First-principles data

SCAN+rVV10 predicts that Sc substituting for Al in Co2AlSi2 (P-3m1) (1 in 9) has an electronic density of states near the Fermi level (within about 0.4 eV) of 0.334 states/eV per atom.
HSE gives the (010) surface of InAl3P4 (Cm) (5.9 Å film) a computed minimum direct band gap of 2.004 eV.
PET-OMat-S (machine-learned potential) gives a (0 1 0)-oriented BaCaNi surface (#11) (slab thickness = 8.3 Å) an E_surf of 0.4 J m-2.
HSE predicts that a (0 1 0)-oriented AgZnGaSe3 surface (#8) (slab thickness = 8.0 Å) has an average distance from each atom to its closest neighbor of 2.419 Å, a distance between the top and bottom atomic planes of the slab of 6.802 Å and a minimum atomic pair distance r_min of 2.329 Å.
BEEF-vdW gives a (1 1 1)-oriented Mg2C surface (#225) (slab thickness = 15.7 Å) an E_surf of 0.9 J m-2.
r2SCAN+rVV10 predicts that a two-dimensional crystal of InNbO3 (#148) (N = 2 layers) has a valence band maximum below the vacuum level of 4.4 eV.
DFT-LDA gives a Bi-for-S substitution (site 2 of 4) in SrB2S4 (#9) (1 out of 24) a net spin magnetisation per cell of 1 μ_B and a largest local spin magnetic moment μ_spin of 0.331 μ_B.
GGA-PBEsol predicts that a neutral Fe vacancy in Ba3ScFe2O9 (#164) (supercell size: 30 atoms, reference: pure elements) has a formation enthalpy of 7.6 eV.